Calculated properties

PdCuCs₃S₄ (No. 63) was studied in r²SCAN, where its mean atomic volume equals 31.8 Å3/atom.

NbLi₂KS₄ (No. 121) was studied in an independent-particle absorption spectrum (r2SCAN+D3, shifted to HSE06's gap) (remark: on HSE06's gap), where its reciprocal dispersive power equals 8.9.

RaLiCl₃ (No. 127) was studied in r²SCAN, where its static dielectric constant κ equals 17.6.

RbAsSe₂ (No. 9) was studied in r2SCAN+rVV10, where its formation energy from the elements equals -0.69 eV atom⁻¹.

Within HSE, zinc pyroarsenate (No. 12) is found to have a formation energy from the elements of -1.39 eV atom⁻¹.

Within r2SCAN+rVV10, from the Fermi surface, Ta₄BC₃ (No. 63) is found to have a ⟨ħω_p⟩ of 4.88 eV.

Ta₂Rb₃AsS₁₁ (No. 9) was studied in r2SCAN+rVV10, where its magnetization M equals 0.00 μB per atom.

Within r2SCAN+rVV10, MgCuAsSe₄ (No. 82) is found to have a computed EP at the smallest direct gap of 2.93 eV.

Within r2SCAN+D4, SbTeO₃F (No. 4) is found to have a min. optical phonon freq. (Γ point) of 64 cm-1, a highest Γ-point phonon frequency including LO–TO splitting of 827 cm-1 and a smallest principal static dielectric constant of 12.47.

Within r²SCAN, MgHBr (No. 166) is found to have a density of 3.12 g/cm3, an energy relative to competing phases of 90 meV per atom and an E_coh of 2.69 eV atom⁻¹.

Rb2AuBrF8 (Immm) was studied in r2SCAN+rVV10, where its density equals 5.04 g/cm3, its energy relative to competing phases equals -4 meV per atom and its E_coh equals 3.05 eV atom⁻¹.

Within r²SCAN, NaTl3 (Pm-3m) is found to have a magnetization M of 0.00 μB per atom.